Simulation summary

compound & system & functional & result \\
\hline
gas-phase formation of RuCl2I2 and HCl from RuCl3I and HI by protonolysis & - & ωB97X-D3(BJ) & H-Cl distance (new bond, second product) 1.28 angstrom; H-Cl Mayer BO (bond formed, product 2) 0.99 \\
the reactant complex of the gas-phase silylation NiCl2 + SiHCl3 → Ni(SiCl3)Cl + HCl & triplet & ωB97X-D3(BJ) & d(H–Cl) for the bond formed by the reaction 2.95 angstrom; H–Cl Mayer BO (bond made in the reaction) 0.00 \\
the gas-phase protolysis Ta(CH3)3Cl2 + HBr → Ta(CH3)3BrCl + HCl & - & ωB97X-D3(BJ) & H-Cl distance (new bond, second product) 1.28 angstrom; H-Cl Mayer BO (bond formed, product 2) 0.99 \\
MoCl$_4$ + CH$_3$CH$_2$OH → Mo(CH$_3$CH$_2$O)Cl$_3$ + HCl TS (protolysis, gas phase) & triplet path & ωB97X-D3(BJ) & bond-forming H···Cl distance 1.47 angstrom; Mayer bond order of the forming H-Cl bond 0.63 \\